Within HSE06, ordered Mg0.5Cd0.25Zn0.25Te0.75Se0.25 (Pmm2, No. 25) is found to have a volume of 31.0 Å³ per atom.
Pd4Ru2Sc3Zr3 (I4/mmm, No. 139) (biaxial ε_∥ = +1.6%, (110) plane) was studied in HSE06, where its density of states within about 0.4 eV of the Fermi level equals 0.495 states/eV per atom and its mean in-plane stress, positive in tension equals 4.104 GPa.
InPtY2 (P4/mmm, No. 123) was studied in PET-OMAD-S (machine-learned potential), where its elastic constant C44 equals 41.88 GPa, its Poisson's ratio (Hill average) equals 0.349, its longitudinal speed of sound in a polycrystal equals 3.519 km/s, its transverse speed of sound in a polycrystal equals 1.693 km/s and its elastic Debye temperature equals 198.8 K.
Within optB88-vdW, Ni2RuFeY4 (I4/mmm, No. 139) (remark: doubtful: it includes the strain energy of another functional's geometry) is found to have an energy of mixing from Y2RuNi and Y2FeNi in the P4/mmm structure of -13.47 meV/atom.
Nb3ZrC4 (Pmmm, No. 47) was studied in r²SCAN, where its theoretical band gap equals 0.00 eV.
ordered Ga0.6In0.4Bi (I-4m2, No. 119) (biaxial ε_∥ = +1.6%, (100) plane) was studied in optB88-vdW, where its theoretical band gap equals 0.00 eV.
Within r²SCAN, CaBaOTe (P6_3mc, No. 186) is found to have an energy of formation of -2.32 eV per atom.
RuMnTa2 (Fm-3m, No. 225) was studied in PET-OMat-S (machine-learned potential), where its volume equals 15.2 Å³ per atom.